wurtzite AlP (P63mc), +2% uniaxial strain along [1-100], other dimensions held; GFN1-xTB (tight binding); strain energy per atom 3.182 meV/atom; stress along the uniaxial loading direction (positive for tension) 2.311 GPa
rock-salt ScN, +2.4% [110] uniaxial strain; DFT-PBEsol; DOS near E_F (about ±0.2 eV) 0.029 states/eV per atom; strain energy per atom 7.422 meV/atom; stress along the uniaxial loading direction (positive for tension) 9.008 GPa
TiWSi4 (F222); SCAN; DOS near E_F (about ±0.2 eV) 0.292 states/eV per atom
Zr3HfO8 (Pmm2), -0.75% [100] uniaxial strain; SevenNet-l3i5 (machine-learned potential); strain energy per atom 0.381 meV/atom; stress along the uniaxial loading direction (positive for tension) -1.419 GPa
ZnAg3 (Pm-3m); DFT (LDA); DOS near E_F (about ±0.2 eV) 0.253 states/eV per atom; ⟨v_F⟩ 12.18 10⁵ m/s
anti-Ruddlesden–Popper Ba4As2O (I4/mmm), +1.6% biaxial strain in the (100) plane; DFT-PBEsol; calculated direct band gap 0.535 eV
Ti2W2AlC3 (P3m1), +2% uniaxial strain along [0001], other dimensions held; DFT (r2SCAN); avg. NN distance r_NN 2.224 Å; minimum first-shell coordination distance d_min of C 2.078 Å; maximum distance from C to its first-shell neighbors 2.231 Å
Sn4S5SeTe2 (Cm), +3% isotropic strain within the (010) plane; DFT-PBEsol (remark: doubtful: the average over energy may be far from the value at the Fermi level itself, and can even change the other way); DOS near E_F (about ±0.4 eV) 0.176 states/eV per atom
BiInGa2O6 (P-3m1); DFT (LDA) (remark: without LO-TO splitting); maximum zone-center phonon frequency (no LO-TO splitting) 673 cm^-1
TaNbO5 (P21/m), -2.4% uniaxial strain along [010]; DFT-PBEsol; mean atomic volume 13.7 Å^3/atom
GeSi13 (R3m), +2% biaxial strain in the (0001) plane; optB88-vdW; m_h* (harmonic average over directions) 0.217 m₀
WMoS3Te (P3m1), -3% isotropic strain within the (0001) plane; PBE+D3(BJ); strain energy per atom 29.81 meV/atom; mean in-plane normal stress in the tension-positive convention -8.768 GPa